Simulation summary

compound  case  method  remark  result
amorphous indium gallium zinc oxide with an atomic ratio of In:Ga:Zn = 5:1:3  O atom (bonded to 3 In; 3.42 Å from the defect) at an O vacancy (charge 0; the missing O was bonded to 3 In and 1 Zn; nearest metals In at 1.7 Å, In at 1.9 Å, Zn at 2.2 Å, In at 2.7 Å and In at 3.5 Å)  HSE06 on r2SCAN geometries  such values missed their lab check; a learned potential made the glass  quadrupole coupling C_Q of ¹⁷O 5.07 MHz
melt-quenched amorphous InGaZnO₄ (quench rate 3 K/ps)  nearest metal to an H on metal at an O vacancy holding one H (charge -1; with two electrons trapped on metals)  r2SCAN  such values missed their lab check; a learned potential made the glass; most sites may ionize in a larger cell; some sites include a lasting rearrangement of the glass; most sites are probably less stable than at charge +1  size of the quadrupole coupling C_Q of ⁷¹Ga (mean over 6 sites where that is Ga) 22.1 MHz; size of the quadrupole coupling C_Q of ⁷¹Ga (lowest of 6 sites where that is Ga) 12.2 MHz; size of the quadrupole coupling C_Q of ⁷¹Ga (highest of 6 sites where that is Ga) 31.0 MHz; scatter (1σ) of the size of the quadrupole coupling C_Q of ⁷¹Ga (over 6 sites where that is Ga) 6.8 MHz
Mo/NiAl(110) (single adatom, bare surface)  adsorbed without reacting with the surface  r2SCAN+rVV10  this method missed its lab check  binding energy against the free atom (positive if bound) 2.83 eV
Sb-doped InGaZnO₄ (R3m, 6.25% of Ga sites, 7.7×10²⁰ cm⁻³)  Ga/Zn layer-ordered crystal, periodic neutral dopants, pristine r2SCAN cell, no SOC  r2SCAN  not checked against measurements; the conduction band edge is ill-defined  shift on doping of the lowest level into which the conduction band edge splits -0.542 eV; spectral weight of the lowest level into which the conduction band edge splits 65 %; shift on doping of the second-lowest level into which the conduction band edge splits 0.696 eV; spectral weight of the second-lowest level into which the conduction band edge splits 34 %
reaction CHCHCC* → CCHCC* + H* on PtSi(011)  -  non-spin-polarized r2SCAN+rVV10//rev-vdW-DF2  the same calculation in rev-vdW-DF2 missed its lab check; these minima needn't be the lowest  forward barrier from the local minimum just before the transition state 1.684 eV; reverse barrier from the local minimum just after the transition state 1.230 eV
amorphous indium gallium zinc oxide with an atomic ratio of In:Ga:Zn = 4:2:3  Ga atom (bonded to 4 O; 3.16 Å from the defect) at interstitial H (charge +1; as a hydroxyl; nearest metals In at 2.7 Å, Ga at 2.7 Å, In at 2.8 Å, In at 2.8 Å and Ga at 3.2 Å)  LAK on r2SCAN geometries  such values missed their lab check; a learned potential made the glass  quadrupole coupling C_Q of ⁷¹Ga 15.5 MHz
the reaction CH3O* → CH3* + O* on Si/Ti-terminated Ti5Si3(0001)  -  rev-vdW-DF2  the program warned about an electronic state  C-O distance in the transition state (breaking bond) 1.90 Å; magnitude of the transition state's imaginary frequency (rigid slab) 594 cm-1; net Bader charge on the adsorbate in the transition state -0.98 e; zero-point correction to the forward barrier -0.12 eV
layer of F adatoms on the Al-terminated (110) surface of Al₃Ti  simulation cell of 1.4 nm² in the surface plane  rev-vdW-DF2  not checked against measurements  mean formation energy per adsorbate (0.7 per nm², against F2(g)) -4.21 eV
the Σ19 (116)[1-10] symmetric tilt grain boundary in CsCl-type RhAl  -  r2SCAN + Landauer transport  this method missed its lab check on pure metals' clean boundaries; may not be converged  specific resistance 2.36 fΩ m²; mean electron reflection probability 52.1 %; Landauer conductance per area 0.2203 ×10¹⁵ S/m²
vacancy-compensated In-doped Pca2₁ HfO₂, In on 6.25% of cation sites and vacancies on 1.56% of O sites  (111) film, 0% biaxial strain, one Hf₃₀In₂O₆₃ SQS  r2SCAN+rVV10  not checked against measurements  mean static permittivity (at fixed strain) 20.6; static permittivity normal to the film (at fixed strain) 20.5; mean optical permittivity 4.69; static permittivity along the long axis a (at fixed strain) 18.4; static permittivity along b (at fixed strain) 22.0; static permittivity along the polar axis c (at fixed strain) 21.6
gaseous GaCl2(NSi2H6)  name: dichloro(disilylamido)gallium  ωB97M-V//ωB97X-D3(BJ)  not checked against measurements  adiabatic ionization energy 9.40 eV; vertical electron affinity 0.11 eV; adiabatic electron affinity 1.70 eV; anion vertical detachment energy 3.12 eV
TS2 of the aqueous SiF₃-NHSiH₃ + H2O reaction assisted by H₂SO₄ (Si–N cleavage, cluster model of SiN_x)  3 further explicit waters, etchant at 1 mol/L, its parts already together, associative path; at this point: H transfer  ωB97M-V/SMD//B3LYP-D4  -  Si-N Wiberg bond order (bond to the leaving group) 0.64; intrinsic atomic orbital charge on the central Si 2.01 e; intrinsic atomic orbital charge on the leaving N -1.08 e
amorphous Al₂O₃ with 7.2×10¹⁴ OH/cm²  reaction Mo(CO)6 → Mo(CO)5* + CO at a full inhibitor layer of (dimethylamino)trimethylsilane (bound by SiMe3(NMe2) + H* → SiC3H9* + C2H7N; 2.7 per nm²), lateral cell area: 1.11 nm²  r2SCAN+rVV10  not checked against measurements; one patch of a glass that a learned potential made; the separated products may be too high; the slab has a lower form  reaction energy (from the separated reactants to the separated products) 1.48 eV
complex formation step CuF₂(H₂O)₄ + F⁻ ⇄ CuF₃(H₂O)⁻ + 3 H₂O in aqueous medium  -  ωB97M-V/C-PCM//B3LYP-D4 with no outer waters  the same calculation in ωB97M-V/SMD missed its lab check  log10 of the binding constant at 25 °C 10.2
amorphous indium gallium zinc oxide with an atomic ratio of In:Ga:Zn = 5:1:6  Zn atom (bonded to 4 O; 3.16 Å from the defect) at interstitial H (charge -1; as H on metal; nearest metals Zn at 1.7 Å, Zn at 1.8 Å, Zn at 2.7 Å, Zn at 3.1 Å and Zn at 3.2 Å)  r2SCAN  such values missed their lab check; a learned potential made the glass; usually not the lowest form at this charge  quadrupole coupling C_Q of ⁶⁷Zn 23.9 MHz; field-gradient asymmetry η 0.25
mono-H-terminated Si(111), one H per top-layer Si  etch step (*Si)GeBr3 + HF(g) → *SiH + GeBr3F(g) (HF breaking the last Ge-Si back bond), lateral cell area of 1.15 nm²  r2SCAN+rVV10  this method missed its lab check on barriers; a lower path may exist  activation barrier (from the adsorbed state) 2.31 eV; transition-state energy (relative to the separated reactants) 2.04 eV; reverse barrier (from the adsorbed products) 2.07 eV